crystal  case  functional  remark  log10 of the uptake rate on Mo(110) over that on SiO2 (150 °C)  log10 of the uptake rate on Mo(110) over that on SiO2 (250 °C)  log10 of the uptake rate on Mo(110) over that on SiO2 (350 °C)
pair of bare Mo(110) and, as its reference, amorphous SiO2 with 4.1 OH/nm²  initial uptake of bis(tert-butylimido)bis(dimethylamido)molybdenum after the inhibitor 3-hexyne (100 Pa; a full layer wherever it stays), precursor at 10 Pa  transition-state theory on r2SCAN+rVV10 (no better than guessing on published processes)  this method missed its lab check on sticking probabilities; first steps on ideal surfaces, not a film's selectivity; one patch of a glass that a learned potential made; the slab has a lower form; this approach missed its lab check on selectivity; uptake on Mo(110) is rough; uptake on SiO2 may be too high  -48.1  -41.1  -36.3